We ran HSE06 on a scandium substitutional on magnesium next to a fluorine substitutional on oxygen in magnesium monoxide (charge state 0, S = 1, approximately Cs symmetry) (remark: the ground state is unsure) and found that its total spin population on the F atoms is 0.17 electrons, its total spin population on the Mg atoms is 0.52 electrons, its total spin population on the O atoms is 0.38 electrons and its total spin population on the Sc atoms is 0.94 electrons. When F on O's site next to Hf on Y's site in cubic Y2O3 (space group Ia-3) (charge -1, spin 1/2, on the Y site with 6 O at a mean 2.28 Å, about C1 symmetry) is calculated with PBEsol on HSE06 geometries, the total spin population on the F atoms is 0.01 electrons, the total spin population on the Hf atoms is 0.01 electrons, the total spin population on the O atoms is 0.37 electrons and the total spin population on the Y atoms is 0.62 electrons. We ran HSE06 on an yttrium substitutional on hafnium next to a fluorine substitutional on oxygen in zircon-type hafnium(IV) silicate (-1 charge state, S = 1/2, symmetry close to Cs) (remark: this charge is never the stable one) and found that its total spin population on the F atoms is 0.00 electrons, its total spin population on the Hf atoms is 0.06 electrons, its total spin population on the O atoms is 0.41 electrons, its total spin population on the Si atoms is 0.53 electrons and its total spin population on the Y atoms is 0.00 electrons. We ran PBEsol on HSE06 geometries on the fluorine interstitial next to a sulfur substitutional on oxygen in monoclinic hafnium dioxide (charge state 0, total spin 1/2, O site with CN = 3 (avg. O–Hf 2.08 Å), point group ≈ C1) (remark: this charge is never the stable one) and found that its total spin population on the F atoms is 0.02 electrons, its total spin population on the Hf atoms is 0.06 electrons, its total spin population on the O atoms is 0.46 electrons and its total spin population on the S atoms is 0.47 electrons. We ran PBEsol on HSE06 geometries on F on O's site next to interstitial F in monoclinic ZrO2 (space group P21/c) (charge +1, spin 1/2, on the O site with 3 Zr at a mean 2.09 Å, about C1 symmetry) and found that its total spin population on the F atoms is 0.16 electrons, its total spin population on the O atoms is 0.87 electrons and its total spin population on the Zr atoms is -0.03 electrons. We ran PBEsol on HSE06 geometries on a lithium substitutional on gallium next to a fluorine substitutional on oxygen in monoclinic gallia (defect charge +2, electron spin 3/2, Ga site with 4 bonds to O averaging 1.84 Å plus O site with 4 bonds to Ga averaging 2.01 Å, symmetry close to Cs) (remark: the ground state is unsure) and found that its total spin population on the F atoms is 0.00 electrons, its total spin population on the Ga atoms is -0.05 electrons, its total spin population on the Li atoms is -0.01 electrons and its total spin population on the O atoms is 3.05 electrons. We ran r2SCAN on HSE06 geometries on a lanthanum substitutional on hafnium next to a fluorine substitutional on oxygen in hafnium zirconate (space group Pc) (polar orthorhombic phase, alternating Hf/Zr (001) layers, charge state +1, S = 1/2, O site coordinated by 1 Hf and 2 Zr (average distance 2.11 Å), approximately C1 symmetry) (remark: a lower, rearranged state exists) and found that its total spin population on the F atoms is 0.00 electrons, its total spin population on the Hf atoms is -0.02 electrons, its total spin population on the La atoms is 0.03 electrons, its total spin population on the O atoms is 0.99 electrons and its total spin population on the Zr atoms is -0.01 electrons.